Simulation summary

* clean Ru(0001) surface, reaction Ru(chd)(CO)3 → Ru(chd)(CO)2* + CO* (Ru(chd)(CO)3 = tricarbonyl(1,3-cyclohexadiene)ruthenium) at a full inhibitor layer of trimethoxy(propyl)silane (bound by Si(nPr)(OMe)3 → SiC6H15O3* + ½ H2; 1.9 per nm²), less one molecule per cell,, in-plane cell area 1.57 nm²: r2SCAN+rVV10 (remark: not checked against measurements) ΔE_rxn (separated reactants → adsorbed products) -4.49 eV